Crystal, Symmetry, Case, Theory, Remark, Result
NiCu₄Al₂, R3m, -, DFT (PBEsol), without LO-TO splitting, top optical phonon 349 cm⁻¹
Mg3Y3CuZnGa, P3, "neutral C interstitial, 27-atom cell", DFT-LDA, -, density of states within about 0.4 eV of the Fermi level 0.747 states/eV per atom
In2Al4N3P3, P1, "Zn substituting for In (site 1 of 2), 1 in 4", r2SCAN meta-GGA, -, substitution energy -1.28 eV
cubic CaSiO₃ perovskite, -, "rhodium at the calcium position (Rh(Ca)), 1 of 8 replaced", r2SCAN meta-GGA, -, net spin moment of the cell 3 μB; largest spin moment on one atom 2.299 μB
Ca₂Pt₃Cu, R3̄m, -, DFT (PBEsol), -, bulk modulus 133 GPa
Ta₃NbTi₂C₆, P3m1, "neutral carbon vacancy (V(C)) (site 2 of 6), supercell size: 48 atoms", HSE06 hybrid DFT, -, density of states within about 0.4 eV of the Fermi level 0.256 states/eV per atom
Si₈CGe₇, Pmm2, "bismuth at the silicon position (Bi(Si)) (site 4 of 6), 1 of 16 replaced", DFT (PBEsol), -, density of states within about 0.4 eV of the Fermi level 0.117 states/eV per atom
ilmenite-type LiNbO3, R-3, "Ru substituting for Nb, 1 in 8", DFT-LDA, -, calculated gap between filled and empty levels 0.878 eV
Ti₅WGe₂Si₂, Cmmm, "(100) surface plane, slab thickness = 7.1 Å", HSE06 hybrid DFT, -, work function 3.87 eV
FeCo5, R32, "Cr substituting for Fe, 1 in 4", optPBE-vdW, doubtful, density of states within about 0.4 eV of the Fermi level 1.149 states/eV per atom; spin polarisation near the Fermi level -39.80 %; net spin moment of the cell 34.13 μB; largest spin moment on one atom 2.475 μB
AgBiSF₂, Cmcm, -, r2SCAN+D3(BJ), -, energy of formation -1.47 eV per atom
WPd6In, P4/mmm, -, PET-OMat-S (machine-learned potential), -, volume 15.8 Å³ per atom
V2CGe, R3m, "neutral V vacancy (site 1 of 2), 28-atom cell", HSE06 hybrid DFT, -, density of states within about 0.4 eV of the Fermi level 0.397 states/eV per atom
SnPt2S4Se2, P3m1, "Ge substituting for Sn, 1 in 4", revM11, -, calculated widest gap near the Fermi level 4.876 eV; calculated gap between filled and empty levels 4.876 eV
V₁₁Ru, C2/m, "tantalum at the vanadium position (Ta(V)) (site 3 of 5), 1 of 22 replaced", DFT (PBEsol), -, density of states within about 0.4 eV of the Fermi level 1.301 states/eV per atom
TaAuAg, P4/nmm, "(110) surface plane, slab thickness = 4.0 Å", DFT (PBEsol), -, work function 4.47 eV
In₂AlSb₃, Cm, "(010) surface plane, slab thickness = 11.5 Å", DFT (PBEsol), -, mean distance to the nearest neighbour 2.891 Å; distance between the film's outermost nuclei 9.503 Å; shortest distance between two atoms 2.782 Å
CoNi2Sn4, C2/m, "(110) surface, 7.6 Å film", r2SCAN+rVV10, -, work function 4.60 eV
FeAl₃, P4₂/mnm, -, DFT (PBEsol), -, median energy of the optical transitions 2.608 eV
CaGe2O5, P-1, "Na substituting for Ge (site 1 of 3), 1 in 8", r2SCAN meta-GGA, -, net spin moment of the cell 3 μB
In₃Se₂S₂, C2/m, "(110) surface plane, slab thickness = 3.7 Å", HSE06 hybrid DFT, -, density of states within about 0.2 eV of the Fermi level 0.613 states/eV per atom
RbK2LaBr6, R3, "Y substituting for La, 1 in 4", r2SCAN+D3(BJ)-ATM, -, substitution energy 0.29 eV
Au₈Ag, I4/mmm, "(110) surface plane, slab thickness = 12.2 Å", r2SCAN meta-GGA, -, mean distance to the nearest neighbour 2.888 Å; distance between the film's outermost nuclei 10.24 Å; shortest distance between two atoms 2.869 Å
La₅Ag₂In, I4/mcm, -, HSE06 hybrid DFT, -, density of states within about 0.4 eV of the Fermi level 0.997 states/eV per atom